Calculated properties

With transition-state theory on r2SCAN+rVV10, we obtain for tricarbonyl(trimethylenemethane)ruthenium adsorbed on a full inhibitor layer of 1,3-dimethylimidazol-2-ylidene (bound by IMe + H* → C5H9N2*; 0.7 per nm²) on SiOCH model surface of methylated a-SiO2 (2.8 Si-CH3/nm², 1.4 OH/nm²) (lateral cell area: 1.45 nm²) (remark: not checked against measurements; one patch of a glass that a learned potential made; the slab may have a lower form; with estimated vibrations) a log10 of the rate constant of molecular desorption in s⁻¹ (150 °C) of 12.3.